Task: estimate the DFT-r2SCAN result for B on Be's site next to interstitial H in wurtzite BeO (space group P63mc) (charge -4, C1 symmetry, local vibrational mode: the highest of 2, mainly a stretch of B-H) (remark: the structure may be metastable in r2SCAN).
Answer: deuterium isotopic shift Δν in the harmonic approximation (D substituted for the defect H) -769.3 cm-1, ratio of harmonic wavenumbers before and after replacing the H atom in the defect with deuterium 1.363 and harmonic vibrational frequency shift on substituting ¹⁰B for the defect's ¹¹B 10.0 cm-1

Q: What does DFT-r2SCAN give for a C–F defect pair (CO–FO) in alpha-aluminum oxide (space group R-3c, rhombohedral) (charge -3, C1 symmetry, local vibrational mode: the highest of 2) (remark: its lab check passed, but had no case like this)?
A: The harmonic vibrational frequency shift on substituting ¹³C for the defect's ¹²C is -31.3 cm-1.

Q: What does DFT-r2SCAN give for N on O's site next to P on Si's site in ZrSiO4 (space group I41/amd) (charge +1, Cs symmetry, local vibrational mode: the only one) (remark: its lab check passed, but had no case like this; may lie within the host's longitudinal optical band)?
A: The isotopic shift in harmonic frequency on replacing the defect's ¹⁴N with ¹⁵N is -1.4 cm-1.

Task: estimate the DFT-r2SCAN result for a Ga–N defect pair (GaAs–NAs) in gallium arsenide (charge -1, Cs symmetry, local vibrational mode: the 3rd highest of 3) (remark: a nearby empty level may soften the modes too much; the cell may be too small).
Answer: isotopic shift in harmonic frequency on replacing the defect's ¹⁴N with ¹⁵N -14.0 cm-1

Task: estimate the DFT-r2SCAN result for a B–In defect pair (BGa–InGa) in gallium nitride (charge +1, C1 symmetry, local vibrational mode: the 3rd highest of 9, mostly of atoms other than the defect's B).
Answer: harmonic vibrational frequency shift on substituting ¹⁰B for the defect's ¹¹B 2.2 cm-1

Q: What does DFT-r2SCAN give for a N–Si defect pair (NO–SiGa) in beta-gallium(III) oxide (charge 0, at a 4-fold site of O and a 4-fold site of Ga, Cs symmetry, local vibrational mode: the 2nd highest of 4) (remark: its lab check passed, but had no case like this; may lie within the host's longitudinal optical band)?
A: The change in harmonic wavenumber when the defect's silicon-28 atom is replaced by silicon-30 is -10.0 cm-1.

Task: estimate the DFT-r2SCAN result for an In–H defect pair (In_Cd–H_i) in cadmium telluride (charge 0, C3v symmetry, local vibrational mode: the 2nd highest of 3, a bend or wag of H across its bond to In, 2-fold degenerate).
Answer: deuterium isotopic shift Δν in the harmonic approximation (D substituted for the defect H) -162.4 cm-1 and ratio of harmonic wavenumbers before and after replacing the H atom in the defect with deuterium 1.407

Q: What does DFT-r2SCAN give for a C–H defect pair (C_i–H_i) in cubic diamond (carbon) (charge 0, Cs symmetry, local vibrational mode: the highest of 7, mainly a stretch of C-H)?
A: The deuterium isotopic shift Δν in the harmonic approximation (D substituted for the defect H) is -1024.9 cm-1, the ratio of harmonic wavenumbers before and after replacing the H atom in the defect with deuterium is 1.370 and the harmonic vibrational frequency shift on substituting ¹³C for the defect's ¹²C is -8.8 cm-1.

Q: What does DFT-r2SCAN give for a Sb–F defect pair (Sb_Si–F_i) in zinc-blende Si0.5Ge0.5 (an ordered alloy, charge 0, Cs symmetry, local vibrational mode: the 3rd highest of 5 found about its light atoms, in a phonon gap) (remark: its lab check passed, but had no case like this; the defect has a further local mode, which wasn't calculated)?
A: The isotopic shift Δν in the harmonic approximation (³⁰Si relative to ²⁸Si at a site 1.84 Å from the F of the defect) is -1.0 cm-1.

Task: estimate the DFT-r2SCAN result for interstitial H in Cu2O (space group Pn-3m) (charge +1, Cs symmetry, local vibrational mode: the 6th highest of 6 found about its light atoms, mostly of atoms other than the defect's H, in a phonon gap) (remark: its lab check passed, but had no case like this; the structure may be metastable in r2SCAN).
Answer: deuterium isotopic shift Δν in the harmonic approximation (D substituted for the defect H) -7.4 cm-1, ratio of harmonic wavenumbers before and after replacing the H atom in the defect with deuterium 1.018 and harmonic wavenumber shift Δν for ¹⁸O-for-¹⁶O substitution at one oxygen atom 0.98 Å from the defect's hydrogen -12.6 cm-1

Task: estimate the DFT-r2SCAN result for a Si–Ti defect pair (SiAl–TiAl) in aluminum nitride (charge -1, C1 symmetry, local vibrational mode: the only one, mainly a stretch of N-Si).
Answer: change in harmonic wavenumber when the defect's silicon-28 atom is replaced by silicon-30 -6.8 cm-1 and harmonic wavenumber shift Δν for ¹⁵N-for-¹⁴N substitution at one nitrogen atom 1.68 Å from the defect's silicon -22.5 cm-1

Task: estimate the DFT-r2SCAN result for a Si–Zr defect pair (SiY–ZrY) in cubic yttria (space group Ia-3, cubic) (charge -2, C1 symmetry, local vibrational mode: the only one found about its light atoms, mainly a stretch of O-Si) (remark: its lab check passed, but had no case like this).
Answer: change in harmonic wavenumber when the defect's silicon-28 atom is replaced by silicon-30 -3.8 cm-1 and harmonic wavenumber shift Δν for ¹⁸O-for-¹⁶O substitution at one oxygen atom 1.77 Å from the defect's silicon -19.8 cm-1

Q: What does DFT-r2SCAN give for N on O's site next to Zn on Sn's site in rutile SnO2 (space group P42/mnm) (charge +3, C1 symmetry, local vibrational mode: the highest of 3) (remark: its lab check passed, but had no case like this)?
A: The isotopic shift in harmonic frequency on replacing the defect's ¹⁴N with ¹⁵N is -21.7 cm-1.

Q: What does DFT-r2SCAN give for the H interstitial (H_i) in cubic boron arsenide (charge 0, C3v symmetry, local vibrational mode: the highest of 4, mainly a stretch of B-H) (remark: rough, as the stretch pulls hard on its neighbours)?
A: The deuterium isotopic shift Δν in the harmonic approximation (D substituted for the defect H) is -648.4 cm-1, the ratio of harmonic wavenumbers before and after replacing the H atom in the defect with deuterium is 1.380 and the Δω_harm (¹¹B → ¹⁰B, one B at 1.21 Å from the defect H atom) is 5.4 cm-1.

Q: What does DFT-r2SCAN give for a Si–O defect pair (Si_La–O_i) in hexagonal lanthana (charge -1, at a 4-fold site of O, C1 but nearly Cs symmetry, local vibrational mode: the 4th highest of 5) (remark: its lab check passed, but had no case like this; the structure may be metastable in r2SCAN)?
A: The harmonic wavenumber shift Δν on substituting ¹⁸O for ¹⁶O at the defect's oxygen site is -3.3 cm-1 and the change in harmonic wavenumber when the defect's silicon-28 atom is replaced by silicon-30 is -2.7 cm-1.

Task: estimate the DFT-r2SCAN result for an Ag–Si defect pair (AgZn–SiZn) in zinc oxide (charge +1, C1 symmetry, local vibrational mode: the 3rd highest of 5) (remark: its lab check passed, but had no case like this).
Answer: change in harmonic wavenumber when the defect's silicon-28 atom is replaced by silicon-30 -12.0 cm-1 and harmonic wavenumber shift Δν for ¹⁸O-for-¹⁶O substitution at one oxygen atom 1.67 Å from the defect's silicon -9.7 cm-1